Computed values

MACE-MPA-0 (machine-learned potential) gives Ba2ZrSnO6 (P4/mmm) (+2.4% biaxial strain in the (001) plane, other dimensions held) a strain-induced change in total energy of 16.62 meV atom⁻¹ and a mean in-plane stress (negative in compression) of 6.863 GPa.
PET-MAD-S 1.6 (machine-learned potential) gives cubic perovskite lanthanum aluminum oxide (+1.6% isotropic strain within the (001) plane) a strain-induced change in total energy of 6.266 meV atom⁻¹ and a mean in-plane stress (negative in compression) of 5.630 GPa.
DFT (PBEsol) predicts that a two-dimensional crystal of C (carbon) (+2% in-plane uniaxial strain perpendicular to the shortest lattice vector) (remark: doubtful: the k-mesh, or the interpolation on it, may be too coarse) has a strain-induced change in total energy of 9.875 meV atom⁻¹ and a uniaxial stress (tension positive) of 6.352 N/m.
MEAM (force field) gives orthorhombic CoFe4 (Fmmm, no. 69) (+1% uniaxial strain parallel to [010]) a strain-induced change in total energy of 0.786 meV atom⁻¹ and a longitudinal stress in uniaxial tension (+) or compression (−) of 2.186 GPa.
PET-OMAD-S (machine-learned potential) gives cubic TaBaO3 (Pm-3m, no. 221) ((111) plane strained biaxially by +3%, remaining dimensions unchanged) a strain-induced change in total energy of 30.74 meV atom⁻¹ and a mean in-plane stress (negative in compression) of 11.31 GPa.
DFT (PBEsol) predicts that monoclinic W2GaLiO8 (P2/c, no. 13) (shear strain of +1.5% between the [001] and [010] directions) has a strain-induced change in total energy of 0.589 meV atom⁻¹ and a σ_shear of 1.185 GPa.
CHGNet 0.3.0 (machine-learned potential) gives tetragonal RuSr2O2S2 (I4/mmm, no. 139) (+1.5% isotropic strain within the (110) plane) a strain-induced change in total energy of 2.740 meV atom⁻¹ and a mean in-plane stress (negative in compression) of 1.530 GPa.
PET-OMat-S (machine-learned potential) predicts that orthorhombic CuCo (Pmm2, no. 25) (-0.75% isotropic strain within the (001) plane) has a strain-induced change in total energy of 1.231 meV atom⁻¹ and a mean in-plane stress (negative in compression) of -2.333 GPa.
PET-OMAD-S (machine-learned potential) gives Ti8Al4CN3 (P2/m) (+3% biaxial strain in the (001) plane, other dimensions held) a strain-induced change in total energy of 23.73 meV atom⁻¹ and a mean in-plane stress (negative in compression) of 9.237 GPa.
Stillinger-Weber (force field) gives trigonal HgCd5S3Te3 (P3m1, no. 156) (+2% isotropic strain within the (11-20) plane) a strain-induced change in total energy of 6.320 meV atom⁻¹ and a mean in-plane stress (negative in compression) of 1.728 GPa.
PET-OMat-S (machine-learned potential) gives cubic Rb2MgCaF6 (Fm-3m, no. 225) (-1% uniaxial strain parallel to [001]) a strain-induced change in total energy of 0.491 meV atom⁻¹ and a longitudinal stress in uniaxial tension (+) or compression (−) of -0.982 GPa.
MACE-MPA-0 (machine-learned potential) gives B20 manganese silicide (P213, no. 198) (-1.6% isotropic strain within the (001) plane) a strain-induced change in total energy of 7.336 meV atom⁻¹ and a mean in-plane stress (negative in compression) of -6.328 GPa.